| Formula | Symmetry | Case | Theory | Result |
|---|---|---|---|---|
| 4H-SiC | P63mc | B on Si's site next to vanadium (V, which isn't a vacancy) on Si's site, 4H polytype, charge -1, spin 1/2, on the hexagonal site of Si and the quasi-cubic site of Si, about C1 symmetry | r2SCAN on HSE06 geometries | integrated spin density summed over all B sites 0.02 electrons; integrated spin density summed over all C sites -0.06 electrons; integrated spin density summed over all Si sites 0.07 electrons; integrated spin density summed over all V sites 0.98 electrons |
| c-BN | - | complex formed by B-site Mg and a N vacancy defect, Q = -1, S = 1/2, point group ~Cs | HSE06 | integrated spin density summed over all B sites 0.78 electrons; integrated spin density summed over all Mg sites 0.08 electrons; integrated spin density summed over all N sites 0.14 electrons |
| C | Fd-3m | B on C's site next to Si on C's site, charge 0, spin 1/2, about C3v symmetry | PBEsol on HSE06 geometries | integrated spin density summed over all B sites 0.26 electrons; integrated spin density summed over all C sites 0.58 electrons; integrated spin density summed over all Si sites 0.16 electrons |